DFT results

Crystal, Symmetry, Method, Average DOS within approximately ±0.4 eV of the Fermi level [states/eV per atom]
Sc2ZrNiCu2Ga3, Amm2, HSE06 hybrid DFT, 0.366
rhombohedral Al4Pt3Rh, "R3, rhombohedral", HSE06 hybrid DFT, 0.362